Calculated properties

SmAg2Ge2 (I4/mmm) by PBEsol → density of states within about 0.2 eV of the Fermi level 2.358 states/eV per atom, spin polarisation near the Fermi level 88.27 %, largest spin moment on one atom 5.419 μB
ScAgSi (P-62m) by rev-vdW-DF2 → density of states within about 0.2 eV of the Fermi level 0.202 states/eV per atom
WTa2S4Te2 (P3m1) by GAM → density of states within about 0.2 eV of the Fermi level 0.753 states/eV per atom
Rh5HfY4 (P4/mmm), +1% uniaxial deformation along [001] by PBEsol → density of states within about 0.2 eV of the Fermi level 0.484 states/eV per atom
Ti3Hf3CN2 (P31m) by HSE06 → density of states within about 0.2 eV of the Fermi level 0.679 states/eV per atom
PtRu5W2 (Amm2) by HSE06 → density of states within about 0.2 eV of the Fermi level 0.363 states/eV per atom
LuCo (Cmcm) by PBEsol → density of states within about 0.2 eV of the Fermi level 0.898 states/eV per atom, mean Fermi velocity 1.798 10⁵ m/s
In2Ni3Pd2 (C2/m), strained +3% in shear between [100] and [010] by r2SCAN → density of states within about 0.2 eV of the Fermi level 0.668 states/eV per atom, energy relative to the unstrained cell 2.551 meV/atom, shear stress 1.922 GPa
Mo3Co2Cu3 (R32) by vdW-DF-cx → density of states within about 0.2 eV of the Fermi level 0.998 states/eV per atom
Al3NiPt2 (P-4m2), under 4 GPa pressure by PBEsol → density of states within about 0.2 eV of the Fermi level 0.489 states/eV per atom
Pt3Nb2 (Immm) by LDA → density of states within about 0.2 eV of the Fermi level 0.614 states/eV per atom
Cr3Si (Pm-3n), +2% biaxial strain in the (001) plane by WC → density of states within about 0.2 eV of the Fermi level 0.706 states/eV per atom